Calculations on a Zn atom (bonded to 4 O; to 5 O without the defect; 3.73 Å from the defect) at an O vacancy holding two H (charge +2; as one H on metal and a hydroxyl; the missing O was bonded to 2 In and 1 Ga; nearest metals Ga at 1.8 Å, In at 2.3 Å, In at 2.4 Å, Ga at 3.2 Å and In at 3.4 Å) in amorphous InGaZnO4 of low density (5.24 g/cm³) with DFT (r2SCAN) (remark: such values missed their lab check; a learned potential made the glass) yield a ⁶⁷Zn quadrupolar coupling constant C_Q of 16.6 MHz and a quadrupole asymmetry parameter η of 0.66.